YPt3B (space group P4mm) was studied in r2SCAN, where its absorption cross section per unit volume of a small sphere in water from 400 to 700 nm equals 12 μm²/μm³ and its absorption cross section per unit volume of a small sphere in water from 700 to 1350 nm equals 3.0 μm²/μm³.

Within r2SCAN, TaPdGe (space group Pnma) is found to have an unscreened plasma frequency of 2.97 eV, a Fermi velocity vF (rms) of 3.25 ×10⁵ m/s, a ρλ of 19.2 ×10⁻¹⁶ Ω m², a smallest principal plasma frequency of 2.57 eV, a ħω_p (max) of 3.25 eV and a best-axis ρλ of 15.5 ×10⁻¹⁶ Ω m².

Tl3TiCl7 (space group Cm) was studied in r²SCAN+rVV10 shifted to the HSE06 gap, where its refractive index at 589 nm nearly normal to the bc plane equals 2.20, its refractive index at 589 nm for light polarized along b equals 2.38 and its refractive index at 589 nm at 5° to the c axis equals 2.55.

Within r2SCAN, Ba3CrN4 (space group Pbca) is found to have a minimum Cr–N interatomic distance of 1.72 Å and a minimum Ba–N interatomic distance of 2.63 Å.